Relaxed structures from a DFT study of the etch step (*Ge)(*GeH)(*Si)SiH → the surface without it + SiH2(g) (SiH2 leaving, with its neighbour's H) on Si0.5Ge0.5(100)-(2×1), with one H on each dimer atom

They can include metastable forms, forms that only their symmetry keeps from distorting, and reference structures, such as a clean host or a free molecule. Many lattices were held, and may come from another functional. Learned potentials proposed many of the starting structures, and made any amorphous part.

A slab (28 Ge, 24 H and 28 Si atoms), relaxed in r2SCAN+rVV10 with the first 32 atoms held:
80
Lattice="11.0667 0 0 0 11.0667 0 0 0 25" pbc="T T F"
H 3.598 0.842 6.015
H 9.121 0.841 6.005
H 4.704 1.916 6.021
H 10.257 1.954 6.036
H 0.807 3.582 6.037
H 6.372 3.599 6.016
H 1.93 4.685 6.029
H 7.483 4.721 6.046
H 9.133 6.326 6.044
H 3.584 6.371 6
H 4.724 7.489 6.036
H 10.237 7.505 6.044
H 0.831 9.102 6.049
H 6.342 9.119 6.042
H 1.928 10.234 6.016
H 7.467 10.225 6.018
Ge 2.767 0 6.959
Ge 8.3 0 6.959
Si 0 2.767 6.959
Ge 5.533 2.767 6.959
Ge 2.767 5.533 6.959
Si 8.3 5.533 6.959
Si 0 8.3 6.959
Si 5.533 8.3 6.959
Si 1.383 1.383 8.343
Ge 6.917 1.383 8.343
Si 4.15 4.15 8.343
Ge 9.683 4.15 8.343
Si 1.383 6.917 8.343
Si 6.917 6.917 8.343
Ge 4.15 9.683 8.343
Ge 9.683 9.683 8.343
Si 2.733 2.805 9.679
Si 0.047 5.514 9.706
Ge 5.528 5.539 9.721
Ge 2.751 8.281 9.743
Si 8.26 8.291 9.694
Si 5.546 11.054 9.719
Ge 11.063 0.048 9.764
Ge 8.335 2.739 9.794
Ge 4.136 1.399 11.018
Ge 9.655 6.881 11.018
Si 1.361 4.121 11.124
Si 6.933 4.172 11.06
Si 1.398 9.707 11.062
Si 9.72 1.399 11.242
Ge 4.16 6.922 11.226
Ge 6.91 9.672 11.16
Ge 5.581 2.79 12.408
Si 8.267 5.505 12.399
Ge 11.054 8.325 12.368
Si 2.771 11.059 12.365
Si 0.036 2.776 12.584
Ge 2.707 5.497 12.602
Si 5.53 8.328 12.631
Ge 8.33 11.062 12.64
Si 1.457 1.29 13.821
Si 6.997 6.88 13.831
Si 4.087 9.789 13.848
Ge 4.184 4.064 13.936
Ge 9.584 4.165 13.91
Ge 1.278 6.985 13.941
Si 9.779 9.612 13.914
Ge 6.905 1.488 13.995
Si 5.033 0.462 15.106
Si 5.805 5.333 15.126
Si 10.517 6.018 15.132
Ge 8.814 7.781 15.136
Ge 2.267 8.881 15.133
Si 0.504 10.599 15.072
Ge 3.264 2.157 15.159
Ge 8.181 2.929 15.598
H 6.877 4.267 15.599
H 5.344 0.04 16.504
H 10.861 5.658 16.539
H 5.36 5.848 16.452
H 0.157 11.015 16.464
H 2.835 2.519 16.599
H 8.368 8.153 16.568
H 2.663 8.546 16.59

A slab (28 Ge, 22 H and 27 Si atoms), relaxed in r2SCAN+rVV10 with the first 32 atoms held:
77
Lattice="11.0667 0 0 0 11.0667 0 0 0 25" pbc="T T F"
H 3.598 0.842 6.015
H 9.121 0.841 6.005
H 4.704 1.916 6.021
H 10.257 1.954 6.036
H 0.807 3.582 6.037
H 6.372 3.599 6.016
H 1.93 4.685 6.029
H 7.483 4.721 6.046
H 9.133 6.326 6.044
H 3.584 6.371 6
H 4.724 7.489 6.036
H 10.237 7.505 6.044
H 0.831 9.102 6.049
H 6.342 9.119 6.042
H 1.928 10.234 6.016
H 7.467 10.225 6.018
Ge 2.767 0 6.959
Ge 8.3 0 6.959
Si 0 2.767 6.959
Ge 5.533 2.767 6.959
Ge 2.767 5.533 6.959
Si 8.3 5.533 6.959
Si 0 8.3 6.959
Si 5.533 8.3 6.959
Si 1.383 1.383 8.343
Ge 6.917 1.383 8.343
Si 4.15 4.15 8.343
Ge 9.683 4.15 8.343
Si 1.383 6.917 8.343
Si 6.917 6.917 8.343
Ge 4.15 9.683 8.343
Ge 9.683 9.683 8.343
Si 2.739 2.804 9.678
Si 0.045 5.516 9.721
Ge 5.517 5.549 9.718
Ge 2.737 8.297 9.737
Si 8.261 8.284 9.7
Si 5.545 11.056 9.734
Ge 0.004 0.04 9.762
Ge 8.355 2.719 9.773
Ge 4.135 1.412 11.038
Si 6.944 4.149 10.996
Ge 9.629 6.866 11.044
Si 1.395 4.132 11.126
Si 1.388 9.709 11.084
Si 9.736 1.388 11.235
Ge 4.128 6.945 11.208
Ge 6.898 9.644 11.174
Si 2.77 0.005 12.387
Ge 5.593 2.849 12.399
Si 8.198 5.465 12.403
Ge 11.031 8.315 12.385
Si 0.072 2.769 12.556
Ge 2.743 5.508 12.632
Ge 8.345 11.038 12.628
Si 5.506 8.291 12.656
Si 1.501 1.343 13.846
Si 6.766 6.652 13.84
Ge 9.575 4.128 13.868
Si 9.728 9.56 13.938
Si 4.081 9.794 13.866
Ge 6.892 1.501 13.959
Ge 4.465 4.337 13.956
Ge 1.254 6.97 13.952
Si 5.037 0.495 15.103
Ge 3.39 2.322 15.13
Si 10.469 5.981 15.123
Ge 8.66 7.646 15.109
Ge 2.245 8.881 15.139
Si 0.491 10.608 15.085
Ge 8.745 2.316 15.349
H 5.374 0.097 16.502
H 10.803 5.611 16.53
H 0.155 11.004 16.484
H 2.937 2.581 16.589
H 8.321 8.048 16.565
H 2.638 8.552 16.597

A slab (28 Ge, 22 H and 27 Si atoms), relaxed in r2SCAN+rVV10 with the first 32 atoms held:
77
Lattice="11.0667 0 0 0 11.0667 0 0 0 25" pbc="T T F"
H 3.598 0.842 6.015
H 9.121 0.841 6.005
H 4.704 1.916 6.021
H 10.257 1.954 6.036
H 0.807 3.582 6.037
H 6.372 3.599 6.016
H 1.93 4.685 6.029
H 7.483 4.721 6.046
H 9.133 6.326 6.044
H 3.584 6.371 6
H 4.724 7.489 6.036
H 10.237 7.505 6.044
H 0.831 9.102 6.049
H 6.342 9.119 6.042
H 1.928 10.234 6.016
H 7.467 10.225 6.018
Ge 2.767 0 6.959
Ge 8.3 0 6.959
Si 0 2.767 6.959
Ge 5.533 2.767 6.959
Ge 2.767 5.533 6.959
Si 8.3 5.533 6.959
Si 0 8.3 6.959
Si 5.533 8.3 6.959
Si 1.383 1.383 8.343
Ge 6.917 1.383 8.343
Si 4.15 4.15 8.343
Ge 9.683 4.15 8.343
Si 1.383 6.917 8.343
Si 6.917 6.917 8.343
Ge 4.15 9.683 8.343
Ge 9.683 9.683 8.343
Si 2.734 2.809 9.681
Si 0.05 5.514 9.719
Ge 5.524 5.542 9.728
Ge 2.737 8.297 9.737
Si 8.254 8.289 9.695
Si 5.546 11.052 9.73
Ge 0.001 0.043 9.76
Ge 8.353 2.722 9.774
Ge 4.133 1.407 11.023
Si 6.955 4.146 11.021
Ge 9.642 6.883 11.023
Si 1.379 4.125 11.141
Si 1.388 9.714 11.08
Si 9.728 1.386 11.231
Ge 4.127 6.942 11.209
Ge 6.904 9.649 11.176
Si 2.765 0.012 12.38
Ge 5.592 2.825 12.402
Si 8.228 5.491 12.394
Ge 11.034 8.323 12.381
Si 0.043 2.766 12.573
Ge 2.739 5.511 12.632
Ge 8.337 11.046 12.628
Si 5.496 8.3 12.653
Si 1.495 1.35 13.841
Si 6.802 6.686 13.83
Ge 9.587 4.137 13.898
Si 9.729 9.574 13.929
Si 4.077 9.804 13.863
Ge 6.931 1.469 13.983
Ge 4.457 4.314 13.957
Ge 1.26 6.981 13.951
Si 5.032 0.506 15.096
Ge 3.382 2.322 15.134
Si 10.469 6.01 15.121
Ge 8.668 7.673 15.121
Ge 2.242 8.895 15.139
Si 0.49 10.616 15.081
Ge 7.633 3.458 15.279
H 5.355 0.102 16.496
H 10.804 5.642 16.528
H 0.146 11.018 16.477
H 2.928 2.593 16.59
H 8.313 8.081 16.57
H 2.632 8.566 16.598

A slab (28 Ge, 22 H and 27 Si atoms), relaxed in r2SCAN+rVV10 with the first 32 atoms held:
77
Lattice="11.0667 0 0 0 11.0667 0 0 0 25" pbc="T T F"
H 3.598 0.842 6.015
H 9.121 0.841 6.005
H 4.704 1.916 6.021
H 10.257 1.954 6.036
H 0.807 3.582 6.037
H 6.372 3.599 6.016
H 1.93 4.685 6.029
H 7.483 4.721 6.046
H 9.133 6.326 6.044
H 3.584 6.371 6
H 4.724 7.489 6.036
H 10.237 7.505 6.044
H 0.831 9.102 6.049
H 6.342 9.119 6.042
H 1.928 10.234 6.016
H 7.467 10.225 6.018
Ge 2.767 0 6.959
Ge 8.3 0 6.959
Si 0 2.767 6.959
Ge 5.533 2.767 6.959
Ge 2.767 5.533 6.959
Si 8.3 5.533 6.959
Si 0 8.3 6.959
Si 5.533 8.3 6.959
Si 1.383 1.383 8.343
Ge 6.917 1.383 8.343
Si 4.15 4.15 8.343
Ge 9.683 4.15 8.343
Si 1.383 6.917 8.343
Si 6.917 6.917 8.343
Ge 4.15 9.683 8.343
Ge 9.683 9.683 8.343
Si 2.728 2.805 9.685
Si 0.048 5.507 9.709
Ge 5.513 5.554 9.71
Ge 2.751 8.281 9.743
Si 8.262 8.291 9.701
Si 5.551 11.057 9.725
Ge 0.016 0.028 9.757
Ge 8.337 2.736 9.794
Ge 4.135 1.4 11.022
Si 6.918 4.191 11.023
Ge 9.655 6.87 11.019
Si 1.35 4.116 11.139
Si 1.408 9.693 11.08
Si 9.739 1.372 11.214
Ge 4.147 6.934 11.23
Ge 6.905 9.672 11.176
Ge 5.579 2.839 12.4
Si 8.228 5.501 12.394
Ge 11.052 8.303 12.38
Si 2.788 11.054 12.38
Si 0.025 2.732 12.589
Ge 2.715 5.482 12.607
Si 5.538 8.317 12.648
Ge 8.372 11.058 12.644
Si 1.474 1.28 13.841
Ge 7.039 1.632 13.928
Ge 9.436 4.031 13.869
Si 6.912 6.81 13.873
Ge 1.234 6.916 13.947
Si 9.787 9.586 13.935
Si 4.146 9.825 13.864
Ge 4.248 4.171 13.998
Si 5.121 0.583 15.114
Ge 3.295 2.214 15.128
Si 10.395 5.919 15.145
Ge 8.76 7.744 15.109
Ge 2.284 8.853 15.134
Si 0.527 10.573 15.084
Ge 6.222 4.929 15.281
H 5.422 0.143 16.508
H 0.19 10.976 16.481
H 2.877 2.53 16.583
H 10.774 5.595 16.551
H 8.352 8.113 16.555
H 2.669 8.523 16.597
